First-principles data

As4Ca3GaLiSr (Cm) by DFT-PBE -> enthalpy of mixing ΔH_mix from the Cm end members LiCa4GaAs4 and LiSr4GaAs4 -5.098 meV/atom